| Compound | Functional | Remark | d(Ti–N) at the transition state for the bond being cleaved [Å] | net Bader charge of the adsorbate at the transition state [e] | Change in forward activation energy on including zero-point energy [eV] |
|---|---|---|---|---|---|
| Ti(NH)I₂* dissociation into TiI₂* and NH* on the N/Ti-terminated TiN(100) surface | rev-vdW-DF2 | the saddle has no imaginary mode on a rigid slab | 3.63 | -0.71 | -0.02 |